Calculated properties

We ran PBEsol ΔSCF on r2SCAN+rVV10 geometries on a Mo atom (in C12H11Mo; bonded to H and 9 C, and to 3 Mo of the surface) of reacted Mo(C6H6)2 (split into C12H11Mo (on Mo) and H (on Mo)) on clean (110) surface of molybdenum (coverage 0.89 per nm²) (remark: its lab check passed, but had no case like this; other products may be lower; less sure for a transition metal in a compound) and found that its core-level Mo 3d5/2 binding energy (from the Fermi level, calibrated to one measured line) is 227.94 eV and its core-level Mo 3d5/2 binding-energy shift (relative to the substrate's own line) is 0.05 eV.